At the r²SCAN+rVV10 level, La4CoSb2 (I4/mmm) shows a number of 5d electrons per lanthanum atom in filled states of 2.2, a normalized first moment of the occupied La 5d projected density of states about EF of -2.19 eV, a number of 4f electrons per lanthanum atom in filled states of 0.2, a normalized first moment of the occupied La 4f projected density of states about EF of -1.67 eV, a number of 3d electrons per cobalt atom in filled states of 7.9 and a normalized first moment of the occupied Co 3d projected density of states about EF of -2.32 eV.
At the r2SCAN meta-GGA level, Y2CoCuC (P4/mmm) shows a number of 4d electrons per yttrium atom in filled states of 2.1, a normalized first moment of the occupied Y 4d projected density of states about EF of -2.31 eV, a number of 3d electrons per cobalt atom in filled states of 7.7, a normalized first moment of the occupied Co 3d projected density of states about EF of -2.28 eV, a number of 3d electrons per copper atom in filled states of 9.7 and a normalized first moment of the occupied Cu 3d projected density of states about EF of -2.95 eV.
At the r2SCAN meta-GGA level, Sc5RhIn4 (P4/mmm) shows a number of 5p electrons per indium atom in filled states of 2.5 and a normalized first moment of the occupied In 5p projected density of states about EF of -2.57 eV.
At the r2SCAN meta-GGA level, CaMgCo2Ge2 (P-3m1) shows a number of 3d electrons per cobalt atom in filled states of 8.0, a normalized first moment of the occupied Co 3d projected density of states about EF of -2.07 eV, a number of 4s electrons per germanium atom in filled states of 1.6, a normalized first moment of the occupied Ge 4s projected density of states about EF of -8.99 eV, a number of 4p electrons per germanium atom in filled states of 3.6 and a normalized first moment of the occupied Ge 4p projected density of states about EF of -3.12 eV.
At the r²SCAN+U level, CuTi3Sn2(PO4)6 (P1) shows a number of 3d electrons per copper atom in filled states of 9.1, a mean energy of the filled copper 3d states measured from the valence band edge of -3.24 eV, a number of 3d electrons per titanium atom in filled states of 1.9, a mean energy of the filled titanium 3d states measured from the valence band edge of -4.36 eV, a number of 5s electrons per tin atom in filled states of 1.8 and a mean energy of the filled tin 5s states measured from the valence band edge of -2.99 eV.
According to r2SCAN meta-GGA, RbH2PO4·H2O (P2_1/c) has a number of 2p electrons per oxygen atom in filled states of 5.0 and a mean energy of the filled oxygen 2p states measured from the valence band edge of -2.58 eV.
According to r2SCAN meta-GGA, Tl3Zn2F7 (I4/mmm) has a number of 6s electrons per thallium atom in filled states of 1.9, a mean energy of the filled thallium 6s states measured from the valence band edge of -2.08 eV, a number of 6p electrons per thallium atom in filled states of 0.5, a mean energy of the filled thallium 6p states measured from the valence band edge of -3.23 eV, a number of 3d electrons per zinc atom in filled states of 10 and a mean energy of the filled zinc 3d states measured from the valence band edge of -3.72 eV.
According to r²SCAN+rVV10, Ba2Au4InBi3 (P-4m2) has a number of 5p electrons per barium atom in filled states of 6.0, a normalized first moment of the occupied Ba 5p projected density of states about EF of -14.00 eV, a number of 5d electrons per gold atom in filled states of 9.7, a normalized first moment of the occupied Au 5d projected density of states about EF of -4.72 eV, a number of 5s electrons per indium atom in filled states of 1.6 and a normalized first moment of the occupied In 5s projected density of states about EF of -5.17 eV.
At the r²SCAN+U level, Na2MgMnCl6 (R3) shows a number of 3d electrons per manganese atom in filled states of 5.2, a mean energy of the filled manganese 3d states measured from the valence band edge of -2.45 eV, a number of 3p electrons per chlorine atom in filled states of 5.7 and a mean energy of the filled chlorine 3p states measured from the valence band edge of -1.74 eV.
At the r2SCAN meta-GGA level, TlH2PO4 (P-1) shows a number of 3p electrons per phosphorus atom in filled states of 1.1, a mean energy of the filled phosphorus 3p states measured from the valence band edge of -5.48 eV, a number of 2p electrons per oxygen atom in filled states of 5.0 and a mean energy of the filled oxygen 2p states measured from the valence band edge of -3.17 eV.
At the r2SCAN meta-GGA level, NiInTiSe3 (P2_1/m) shows a number of 3d electrons per nickel atom in filled states of 8.8, a normalized first moment of the occupied Ni 3d projected density of states about EF of -1.79 eV, a number of 5s electrons per indium atom in filled states of 1.7, a normalized first moment of the occupied In 5s projected density of states about EF of -3.60 eV, a number of 5p electrons per indium atom in filled states of 1.1 and a number of 3d electrons per titanium atom in filled states of 2.8.
At the r2SCAN meta-GGA level, ScZr2ZnN (P4/mmm) shows a number of 2p electrons per nitrogen atom in filled states of 4.1 and a normalized first moment of the occupied N 2p projected density of states about EF of -4.99 eV.
At the r2SCAN meta-GGA level, V4Mo3Ir (P4/mmm) shows a number of 3d electrons per vanadium atom in filled states of 3.8, a normalized first moment of the occupied V 3d projected density of states about EF of -2.14 eV, a number of 4d electrons per molybdenum atom in filled states of 5.4, a normalized first moment of the occupied Mo 4d projected density of states about EF of -2.47 eV, a number of 5d electrons per iridium atom in filled states of 7.8 and a normalized first moment of the occupied Ir 5d projected density of states about EF of -4.04 eV.
At the r2SCAN meta-GGA level, Gd2Ni12P7 (P-6) shows a number of 3p electrons per phosphorus atom in filled states of 3.8 and a normalized first moment of the occupied P 3p projected density of states about EF of -5.33 eV.
According to r²SCAN+rVV10, CH6BeBr3P (Pc) has a number of 2p electrons per carbon atom in filled states of 3.5, a number of 3p electrons per phosphorus atom in filled states of 2.9, a number of 1s electrons per hydrogen atom in filled states of 0.8, a mean energy of the filled hydrogen 1s states measured from the valence band edge of -5.37 eV, a number of 4p electrons per bromine atom in filled states of 5.4 and a mean energy of the filled bromine 4p states measured from the valence band edge of -1.17 eV.
According to r2SCAN meta-GGA, Tl(BF4)F (P-1) has a number of 6s electrons per thallium atom in filled states of 1.3, a mean energy of the filled thallium 6s states measured from the valence band edge of -2.11 eV, a number of 6p electrons per thallium atom in filled states of 0.4, a mean energy of the filled thallium 6p states measured from the valence band edge of -3.87 eV, a number of 2p electrons per boron atom in filled states of 0.8 and a mean energy of the filled boron 2p states measured from the valence band edge of -5.65 eV.
According to r2SCAN meta-GGA, Mg2InGa (Fm-3m) has a number of 4p electrons per gallium atom in filled states of 2.6 and a normalized first moment of the occupied Ga 4p projected density of states about EF of -3.10 eV.
According to r2SCAN meta-GGA, SrZn2AlSn (I4mm) has a number of 3d electrons per zinc atom in filled states of 10, a normalized first moment of the occupied Zn 3d projected density of states about EF of -7.54 eV, a number of 3p electrons per aluminum atom in filled states of 3.1, a normalized first moment of the occupied Al 3p projected density of states about EF of -2.60 eV, a number of 5s electrons per tin atom in filled states of 1.6 and a normalized first moment of the occupied Sn 5s projected density of states about EF of -7.62 eV.
At the r²SCAN+rVV10 level, C11H9N3O4 (P21/m) shows a number of 2p electrons per nitrogen atom in filled states of 3.5 and a mean energy of the filled nitrogen 2p states measured from the valence band edge of -4.64 eV.
According to r2SCAN meta-GGA, La2NiAg (P2_1/m) has a number of 5d electrons per lanthanum atom in filled states of 2.3, a normalized first moment of the occupied La 5d projected density of states about EF of -1.73 eV, a number of 4f electrons per lanthanum atom in filled states of 0.2, a normalized first moment of the occupied La 4f projected density of states about EF of -1.49 eV, a number of 3d electrons per nickel atom in filled states of 8.8 and a normalized first moment of the occupied Ni 3d projected density of states about EF of -1.88 eV.
At the r2SCAN meta-GGA level, Cs2Au2Tl (C2/c) shows a number of 5p electrons per cesium atom in filled states of 5.9, a normalized first moment of the occupied Cs 5p projected density of states about EF of -10.26 eV, a number of 5d electrons per gold atom in filled states of 9.8, a normalized first moment of the occupied Au 5d projected density of states about EF of -4.09 eV, a number of 6s electrons per thallium atom in filled states of 1.8 and a normalized first moment of the occupied Tl 6s projected density of states about EF of -6.43 eV.
According to r2SCAN meta-GGA, La2Rh3Sn (R-3m) has a number of 5d electrons per lanthanum atom in filled states of 2.1, a normalized first moment of the occupied La 5d projected density of states about EF of -2.67 eV, a number of 4f electrons per lanthanum atom in filled states of 0.2, a normalized first moment of the occupied La 4f projected density of states about EF of -1.93 eV, a number of 4d electrons per rhodium atom in filled states of 8.4 and a normalized first moment of the occupied Rh 4d projected density of states about EF of -2.40 eV.
According to r²SCAN+rVV10, V2OF8 (P2/c) has a number of 3d electrons per vanadium atom in filled states of 2.7, a mean energy of the filled vanadium 3d states measured from the valence band edge of -3.57 eV, a number of 2p electrons per oxygen atom in filled states of 4.6, a mean energy of the filled oxygen 2p states measured from the valence band edge of -1.54 eV, a number of 2p electrons per fluorine atom in filled states of 5.4 and a mean energy of the filled fluorine 2p states measured from the valence band edge of -2.29 eV.
According to r2SCAN meta-GGA, BaTe4O9 (C2/c) has a number of 2p electrons per oxygen atom in filled states of 5.0 and a mean energy of the filled oxygen 2p states measured from the valence band edge of -2.72 eV.
At the r2SCAN meta-GGA level, Cu2AgSn (Fm-3m) shows a number of 5p electrons per tin atom in filled states of 3.5 and a normalized first moment of the occupied Sn 5p projected density of states about EF of -3.90 eV.
At the r2SCAN meta-GGA level, La3Pt4Al2 (C2/m) shows a number of 3p electrons per aluminum atom in filled states of 2.1 and a normalized first moment of the occupied Al 3p projected density of states about EF of -3.13 eV.
According to r2SCAN meta-GGA, Ti4CrAl3 (P4/mmm) has a number of 3d electrons per titanium atom in filled states of 3.0, a normalized first moment of the occupied Ti 3d projected density of states about EF of -1.69 eV, a number of 3d electrons per chromium atom in filled states of 5.3, a normalized first moment of the occupied Cr 3d projected density of states about EF of -1.50 eV, a number of 3p electrons per aluminum atom in filled states of 2.4 and a normalized first moment of the occupied Al 3p projected density of states about EF of -3.08 eV.
At the r2SCAN meta-GGA level, Y3PtIn3Si2 (P-62m) shows a number of 4d electrons per yttrium atom in filled states of 2.2, a normalized first moment of the occupied Y 4d projected density of states about EF of -2.76 eV, a number of 5d electrons per platinum atom in filled states of 9.0, a normalized first moment of the occupied Pt 5d projected density of states about EF of -4.07 eV, a number of 5s electrons per indium atom in filled states of 1.0 and a normalized first moment of the occupied In 5s projected density of states about EF of -6.87 eV.
At the r2SCAN meta-GGA level, Hf4GaC2S (P-6m2) shows a number of 2p electrons per carbon atom in filled states of 3.3, a normalized first moment of the occupied C 2p projected density of states about EF of -3.74 eV, a number of 3p electrons per sulfur atom in filled states of 4.6 and a normalized first moment of the occupied S 3p projected density of states about EF of -5.46 eV.
According to r2SCAN meta-GGA, SrCaAgSi3 (Fmmm) has a number of 4d electrons per silver atom in filled states of 9.8, a normalized first moment of the occupied Ag 4d projected density of states about EF of -5.76 eV, a number of 3p electrons per silicon atom in filled states of 3.5 and a normalized first moment of the occupied Si 3p projected density of states about EF of -3.08 eV.
At the r2SCAN meta-GGA level, Ta2RhPt (P4/mmm) shows a number of 5d electrons per tantalum atom in filled states of 4.0, a normalized first moment of the occupied Ta 5d projected density of states about EF of -2.67 eV, a number of 4d electrons per rhodium atom in filled states of 8.2, a normalized first moment of the occupied Rh 4d projected density of states about EF of -3.10 eV, a number of 5d electrons per platinum atom in filled states of 8.8 and a normalized first moment of the occupied Pt 5d projected density of states about EF of -4.37 eV.
According to r2SCAN meta-GGA, YCo2RhSi2 (Imma) has a number of 4d electrons per yttrium atom in filled states of 2.1, a normalized first moment of the occupied Y 4d projected density of states about EF of -2.74 eV, a number of 3d electrons per cobalt atom in filled states of 8.0, a normalized first moment of the occupied Co 3d projected density of states about EF of -1.86 eV, a number of 4d electrons per rhodium atom in filled states of 8.4 and a normalized first moment of the occupied Rh 4d projected density of states about EF of -3.15 eV.